Simulation summary

Task: estimate the HSE06-D3(BJ) on r2SCAN+rVV10 geometries result for a bilayer of PtSSe (S-Pt-Se from the bottom) in AbC CaB stacking (stacking notation starts at the bottom, capitals mark anions) (remark: not checked against measurements; sensitive to the layer spacing, which this method didn't relax).
Answer: energy relative to AbC AbC stacking 208.25 meV per unit cell

Task: estimate the r2SCAN+rVV10 result for a bilayer of ZrSSe (Se-Zr-S from the bottom) on HfSe2 in AbC CaB stacking (sites lettered from the bottom, anions in capitals, strained to a common lattice) (remark: not checked against measurements).
Answer: energy relative to AbC AbC stacking 82.60 meV per unit cell, interlayer spacing between the facing atomic planes 3.725 Å and electrostatic potential step (vacuum above minus below) 48.9 mV

Task: estimate the HSE06-D3(BJ) on r2SCAN+rVV10 geometries result for a parallel bilayer of MgI2 in AbC CaB stacking (sites lettered from the bottom, anions in capitals) (remark: not checked against measurements; sensitive to the layer spacing, which this method didn't relax).
Answer: energy relative to AbC AbC stacking 96.41 meV per unit cell

Q: What does r2SCAN+rVV10 give for SnSSe(S-Sn-Se)/HfSe2 in AbC BcA stacking, SnSSe on top and its atoms listed from the bottom (stacking notation starts at the bottom, capitals mark anions, common in-plane lattice imposed on the layers) (remark: not checked against measurements)?
A: The energy relative to AbC AbC stacking is 15.61 meV per unit cell, the interlayer spacing between the facing atomic planes is 3.158 Å, the electrostatic potential step (vacuum above minus below) is 212.1 mV, the interlayer shear mode of rigid layers is 12.4 cm-1, the interlayer breathing mode of rigid layers is 27.7 cm-1 and the electron transfer from the lower layer to the upper is 2.81 ×10¹² cm⁻².

Task: estimate the r2SCAN+rVV10 result for a bilayer of SnSSe (S-Sn-Se from the bottom) with its upper layer shifted 5/12 of the cell's long diagonal from AbC CaB stacking (ABC notation read from the bottom, anion planes capitalized, AbC AbC reached at 1/3) (remark: not checked against measurements).
Answer: energy relative to AbC AbC stacking 11.04 meV per unit cell, interlayer spacing between the facing atomic planes 3.165 Å and electrostatic potential step (vacuum above minus below) 540.4 mV

Q: What does r2SCAN+rVV10 give for a parallel bilayer of CdI2-type ZnBr2 on ZrSe2 with its upper layer shifted 1/6 of the cell's long diagonal from AbC CaB stacking (sites lettered from the bottom, anions in capitals, strained to a common lattice, AbC AbC is at 1/3) (remark: not checked against measurements)?
A: The energy relative to AbC AbC stacking is 42.02 meV per unit cell, the interlayer spacing between the facing atomic planes is 3.540 Å and the electrostatic potential step (vacuum above minus below) is 112.8 mV.

Task: estimate the r2SCAN+rVV10 result for a HfSSe-on-HfS2 heterobilayer at a fractional upper-layer shift of 5/6 of the long unit-cell diagonal from the AbC CaB registry, HfSSe ordered Se-Hf-S bottom to top (upper-case anion and lower-case cation sites, lettered from below, strained to a common lattice, AbC AbC located at 1/3) (remark: not checked against measurements).
Answer: energy relative to AbC AbC stacking 51.32 meV per unit cell, interlayer spacing between the facing atomic planes 3.454 Å and electrostatic potential step (vacuum above minus below) 48.1 mV

Task: estimate the r2SCAN+rVV10 result for a ZrSSe-on-SnS2 heterobilayer at a fractional upper-layer shift of 5/12 of the long unit-cell diagonal from the AbC CaB registry, ZrSSe ordered Se-Zr-S bottom to top (upper-case anion and lower-case cation sites, lettered from below, strained to a common lattice, AbC AbC located at 1/3) (remark: not checked against measurements).
Answer: energy relative to AbC AbC stacking 11.28 meV per unit cell, interlayer spacing between the facing atomic planes 3.125 Å and electrostatic potential step (vacuum above minus below) 41.5 mV